Li4Fe3Sb(PO4)4 (P1, triclinic); r2SCAN+U; electric field gradient V_zz at Sb: -53.2 ×10²¹ V/m²; EFG asymmetry (Sb): 0.54; Sb quadrupolar coupling constant C_Q (absolute value): 698 MHz; highest Sb NQR frequency: 199 MHz